Computed values

Q: What does PBEsol give for Nb7Ta4 (P-1, no. 2) (-0.5% biaxial strain in the (001) plane)?
A: The DOS within ~0.4 eV of EF is 1.390 states/eV per atom, the strain energy is 0.531 meV atom⁻¹ and the average in-plane stress (tensile positive) is -0.891 GPa.